Computed values

PBEsol gives Hg5SSeTe3 (R3m) (+1.6% biaxial strain in the (0001) plane, other dimensions held) a strain energy per atom of 4.936 meV/atom and a mean biaxial stress (tension positive) of 1.534 GPa.
PBEsol gives BaCaNH (P6_3mc) (+2.4% uniaxial strain along [0001]) a strain energy per atom of 2.177 meV/atom and a uniaxial stress (tension positive) of 1.649 GPa.